Computed values

CaZrSiGeO7 (P1) / WC (remark: doubtful: it includes the strain energy of another functional's geometry) / energy of mixing from CaZrSi2O7 and CaZrGe2O7 in the C2 structure: 2.627 meV/atom